Computed values

At the r²SCAN fit to orders level, tetragonal Li2AuF6 in P42/mnm, #136 (transition: Néel) shows a mean-field Néel temperature by the fit to orders of 114 K, a Curie-Weiss temperature by the fit to orders of -114 K, a magnon bandwidth by the fit to orders of 59 meV and a magnon speed by the fit to orders of 42.9 km/s.